amorphous InGaZnO4 (cooled at 3 K/ps), O atom (of a hydroxyl; neighbours In at 2.19 Å (which has 6 O), In at 2.21 Å (6 O), In at 2.26 Å (6 O); H at 1.021 Å; 1.02 Å from the defect) at interstitial H (charge +1; as a hydroxyl; nearest metals Ga at 2.5 Å, Ga at 2.6 Å, In at 2.6 Å, In at 2.7 Å and In at 2.7 Å) by LAK ΔSCF on r2SCAN geometries (remark: a learned potential made the glass; without the cell's charged background, about 0.2 eV higher per unit of positive charge) => O 1s chemical shift in binding energy, referenced to the average of all O sites in the defect-free film 0.85 eV